Calculated properties

Calculations on GaAl2P3 [Imm2] with HSE06@PBE yield a calculated max. energy gap near EF of 2.286 eV and a calculated E_LUMO − E_HOMO of 2.286 eV.

With PBE, we obtain for the (001) surface of FeCoNi [P2/m] (18.4 Å film) a density of electronic states g(E) within roughly 0.2 eV on either side of the Fermi level of 0.870 states/eV per atom, a degree of spin polarisation around EF of -63.38 % and a largest single-site spin moment (m_max) of 2.788 μ_B.

With r²SCAN+rVV10, we obtain for the (010) face of MnRuP2 [Pmc21] (film 18.3 angstroms in thickness) a density of electronic states g(E) within roughly 0.2 eV on either side of the Fermi level of 0.495 states/eV per atom, a degree of spin polarisation around EF of -25.81 % and a largest single-site spin moment (m_max) of 2.335 μ_B.

When bulk GaN (hexagonal, P63mc) is measured, the band gap is 3.45 eV. Calculations on the (10-10) surface of wurtzite GaN [P63mc] (8.4 Å film) with HSE06@PBE yield a calculated direct gap Eg,dir of 2.708 eV.